monoclinic Au5Pt2Ba4 [P2/m]
functional: DFT-r2SCAN
unscreened plasma energy of free electrons: 2.71 eV
least unscreened plasma energy over polarisations: 2.26 eV
sunlight absorbed by an opaque piece: 57 %
daylight through a 10 nm film: 42 %
width of hyperbolic range: 0.00 eV
mean interband ε2 from 800 to 2500 nm: 17

monoclinic InAu6Ba2Ge [C2/m]
functional: DFT-r2SCAN
unscreened plasma energy of free electrons: 3.72 eV
least unscreened plasma energy over polarisations: 2.77 eV
lowest plasmon: 9.22 eV
plasmonic quality −ε1/ε2 at 633 nm: 0.57
sunlight absorbed by an opaque piece: 35 %
daylight through a 10 nm film: 33 %

LaSc2Ga4 [Immm]
functional: DFT-r2SCAN
unscreened plasma energy of free electrons: 2.94 eV
least unscreened plasma energy over polarisations: 2.02 eV
lowest plasmon: 13.65 eV
sunlight absorbed by an opaque piece: 49 %
daylight through a 10 nm film: 31 %
width of hyperbolic range: 0.00 eV

HgMo6S8 [R-3]
functional: DFT-r2SCAN
unscreened plasma energy of free electrons: 1.72 eV
lowest plasmon: 22.08 eV
sunlight absorbed by an opaque piece: 58 %
daylight through a 10 nm film: 27 %
width of hyperbolic range: 0.00 eV
mean interband ε2 from 800 to 2500 nm: 9.0

tetragonal IrNi2YB [P4/mmm]
functional: DFT-r2SCAN
unscreened plasma energy of free electrons: 3.71 eV
least unscreened plasma energy over polarisations: 3.57 eV
lowest plasmon: 14.55 eV
sunlight absorbed by an opaque piece: 48 %
daylight through a 10 nm film: 23 %
width of hyperbolic range: 0.00 eV

hexagonal GaInTi4C2 [P-6m2]
functional: DFT-r2SCAN
unscreened plasma energy of free electrons: 3.71 eV
least unscreened plasma energy over polarisations: 1.69 eV
lowest plasmon: 15.69 eV
sunlight absorbed by an opaque piece: 48 %
daylight through a 10 nm film: 22 %
width of hyperbolic range: 0.00 eV

monoclinic Pd7Mg3 [C2/m]
functional: DFT-r2SCAN
unscreened plasma energy of free electrons: 4.44 eV
least unscreened plasma energy over polarisations: 3.58 eV
plasmonic quality −ε1/ε2 at 633 nm: 0.32
sunlight absorbed by an opaque piece: 36 %
daylight through a 10 nm film: 24 %
width of hyperbolic range: 0.00 eV

monoclinic AlAg2Mg2 [C2/c]
functional: DFT-r2SCAN
unscreened plasma energy of free electrons: 6.43 eV
least unscreened plasma energy over polarisations: 5.88 eV
lowest plasmon: 11.57 eV
plasmonic quality −ε1/ε2 at 633 nm: 0.28
sunlight absorbed by an opaque piece: 29 %
daylight through a 10 nm film: 14 %

tetragonal PdMo4Nb5 [P4/mmm]
functional: DFT-r2SCAN
unscreened plasma energy of free electrons: 4.75 eV
least unscreened plasma energy over polarisations: 4.55 eV
lowest plasmon: 11.06 eV
plasmonic quality −ε1/ε2 at 633 nm: 0.34
sunlight absorbed by an opaque piece: 33 %
daylight through a 10 nm film: 17 %

tetragonal TaTi2Hf [P4/mmm]
functional: DFT-r2SCAN
unscreened plasma energy of free electrons: 3.59 eV
least unscreened plasma energy over polarisations: 3.16 eV
lowest plasmon: 13.27 eV
plasmonic quality −ε1/ε2 at 633 nm: 0.29
sunlight absorbed by an opaque piece: 42 %
daylight through a 10 nm film: 36 %

Ni3AuAs8 [R-3]
functional: DFT-r2SCAN
unscreened plasma energy of free electrons: 3.25 eV
lowest plasmon: 19.93 eV
sunlight absorbed by an opaque piece: 41 %
daylight through a 10 nm film: 11 %
width of hyperbolic range: 0.00 eV
mean interband ε2 from 800 to 2500 nm: 27

Chevrel-phase Mo6PrS8
functional: DFT-r2SCAN
unscreened plasma energy of free electrons: 1.41 eV
least unscreened plasma energy over polarisations: 1.02 eV
lowest plasmon: 20.08 eV
sunlight absorbed by an opaque piece: 61 %
daylight through a 10 nm film: 28 %
width of hyperbolic range: 0.00 eV